1. Pb₂TiMoO₆ in #87: hybrid DFT (HSE06) calculated band gap 0.00 eV
2. Ca3MnNb2O9 in P-3m1: DFT (r2SCAN) net magnetic moment 0.33 μB/atom
3. Sc2InN3 in P-3m1: SevenNet-0 (machine-learned potential) volume 11.9 Å³/atom
4. InY₃Al₂N₆ in #156: PET-OMAD-S (machine-learned potential) elastic constant C44 16.09 GPa
5. Ga₂TeSe in #156: r2SCAN+rVV10 (remark: doubtful: it includes the strain energy of another functional's geometry) energy relative to the P-6m2 order with 30% unlike pairs 0.210 meV/atom
6. AuInSe₂ in #156: DFT (PBE) bulk modulus 32 GPa
7. Sn2ZrTiO6 in R3m: SevenNet-l3i5 (machine-learned potential) shear modulus (Hill average) 31.52 GPa, Young's modulus (Hill average) 85.94 GPa, energy relative to the Pmm2 structure -9.26 meV/atom, Poisson's ratio (Hill average) 0.363, longitudinal speed of sound in a polycrystal 5.146 km/s, transverse speed of sound in a polycrystal 2.384 km/s
8. BiSbTe3 in Cm, Cm order with 56% unlike pairs: PET-OMat-S+D3(BJ) (machine-learned potential) formation energy -0.17 eV/atom
9. B2 RuSi: PET-OMat-S (machine-learned potential) volume 12.7 Å³/atom
10. CsH in #221: DFT (PBEsol) mean electronic relative permittivity 3.947, long-wavelength refractive index (mean over directions) 1.987, birefringence (extraordinary less ordinary index) 0.000; vs measured: CsH (Fm-3m): refractive index 1.28 (at 589 nm)
11. NiWO₄ in #13, -2.4% uniaxial strain along [001]: PET-OMat-S (machine-learned potential) energy relative to the unstrained cell 4.508 meV/atom, uniaxial stress, positive in tension -5.322 GPa
12. Pb₃S₂Se in #139: SevenNet-l3i5 (machine-learned potential) volume 28.1 Å³/atom
13. KCdF3 in Pm-3m, on the lattice of KMnF3: DFT (PBEsol) bulk modulus 126 GPa
14. AlYO₃ in #156: DFT (PBE) static dielectric constant 11.8; vs measured: AlYO3 (Pnma): static permittivity 15.7 (at microwave frequency)
15. HfGe₄SiN₈ in #160: PET-OMAD-S (machine-learned potential) elastic constant C44 103.8 GPa, Poisson's ratio (Hill average) 0.277, longitudinal speed of sound in a polycrystal 7.624 km/s, transverse speed of sound in a polycrystal 4.234 km/s, elastic Debye temperature 645.5 K
16. SiGe in Pmm2: rev-vdW-DF2 volume 21.9 Å³/atom